Calculated properties

Q: What does EAM (force field) give for Co3PtNi2 (C2/m)?
A: The bulk modulus K is 184 GPa.

Task: estimate the HSEsol+SOC result for the point defect Oᵢ⁰ in triclinic AlIn₅N₅As (P1) (24-atom supercell).
Answer: near-Fermi-level density of states (DOS, window half-width ≈ 0.4 eV) 0.047 states/eV per atom

Q: What does DFT (r2SCAN) give for Zn substituting for Ag in LiAgGa2S4 (I-4) (1 in 4)?
A: The ΔE_sub is 0.7 eV.

Q: What does hybrid DFT (HSE06) give for the (112̄0) face of rhombohedral ZnCaPH (R3̄m) (d_slab = 4.0 Å)?
A: The ionization energy is 4.9 eV.

Task: estimate the PET-OMat-S (machine-learned potential) result for a neutral Se-on-S antisite in Ba4SSe3 (R-3m) (32-atom cell, from the pure elements).
Answer: defect formation energy 0.1 eV

Task: estimate the DFT (LDA) result for tetragonal TaYGe (P4/nmm).
Answer: near-Fermi-level density of states (DOS, window half-width ≈ 0.2 eV) 1.005 states/eV per atom

Q: What does hybrid DFT (HSE06) give for MnAl (Pm-3m)?
A: The theoretical band gap is 0.0 eV.

Task: estimate the hybrid DFT (HSE06) result for the (010) face of double perovskite CrCa₂SbO₆ (d_slab = 8.3 Å).
Answer: magnetization M 0.2 μB/atom

Q: What does DFT (PBEsol) give for the (101̄0) face of hexagonal RuSc₆Ge₂ (P6̄2m) (d_slab = 18.7 Å)?
A: The workfunction is 3.1 eV.

Task: estimate the r2SCAN+rVV10 result for Ti2PdIn (P4/mmm).
Answer: near-Fermi-level density of states (DOS, window half-width ≈ 0.4 eV) 1.093 states/eV per atom

Q: What does HSEsol give for the point defect V_O⁰ (3-fold site) in tetragonal Nb₂Ti₂BaO₆ (P4/mmm) (33-atom supercell)?
A: The theoretical width of the largest electronic gap close to E_F is 0.287 eV and the theoretical occupied-unoccupied gap is 0.287 eV.

Task: estimate the vdW-DF2 result for the (110) surface of ScRhPtZn (F-43m) (8.8 Å film).
Answer: near-Fermi-level density of states (DOS, window half-width ≈ 0.2 eV) 0.433 states/eV per atom

Task: estimate the DFT (PBEsol) result for cubic InPd₄Gd (F4̄3m).
Answer: formation energy per atom -0.7 eV per atom

Q: What does DFT (r2SCAN) give for tetragonal VHf₄C₅ (I4/mmm)?
A: The volume is 12 Å³ per atom.

Task: estimate the hybrid DFT (HSE06) result for a neutral In vacancy in MgIn2Se4 (P-42m) (28-atom cell, from the pure elements) (remark: doubtful: it includes the strain energy of another functional's geometry).
Answer: defect formation energy 4.2 eV

Q: What does PET-OMAD-S (machine-learned potential) give for Ga substituting for Al in Pd2CuAl4 (P4/mmm) (1 in 16)?
A: The ΔE_sub is 0.3 eV.